We ran HSE12 on intermetallic Hf2Co2Zn [Immm, No. 71] and found that its computed band gap Eg is 0.0 eV.
We ran DFT (r2SCAN) on a (100) slab of mercury zinc sulfide HgZn2S3 [Imm2, No. 44] (5.8 Å film) and found that its surface energy per unit area is 0.5 J/m^2.
When Te5S [P1, No. 1] is calculated with r2SCAN+D3(BJ) (remark: doubtful: the cell and its end members may not have kept one structure), the mixing energy relative to S and Te in the P3221 structure is 21.32 meV atom⁻¹.
We ran DFT (r2SCAN) on a (100) film of LaIrAl3 (about 9 Å thick, with Ge for the outermost Al) and found that its work function Φ is 4.0 eV.